DFT results

* KSb [P21/c, No. 14], Sb vacancy (V_{Sb}), 4e site (0.32, 0.6, 0.29): r2SCAN+rVV10 with HSE06 band edges (remark: further charges may be stable) (+/−) transition level above the valence band 0.75 eV, (+/−) transition level below the conduction band 0.48 eV